At the HSE06 (relaxed in HSE06) level, a-Ga-Zn-O (Ga:Zn = 2:1) containing an H_i defect (32 sampled sites that can trap electrons, Fermi level at the conduction band minimum) (remark: a learned potential made the glass) shows a fraction of sites where charge state +1 has the lowest formation energy of 75 % and a fraction of sites where charge state -1 has the lowest formation energy of 25 %. At the PBEsol level, C on N's site in beta-Si3N4 (P63/m) (2c (on the threefold axis) N site, charge -1) shows an on-site force constant of C along the softest direction of 7.2 eV/Å², an intermediate principal on-site spring constant k_mid of carbon of 44.6 eV/Å² and a largest eigenvalue of the on-site force-constant matrix of C of 44.6 eV/Å².